DFT results

NdRe4Si2 (Pnnm, No. 58) by r²SCAN → NN Re–Si separation 2.43 Å, NN Nd–Si separation 3.10 Å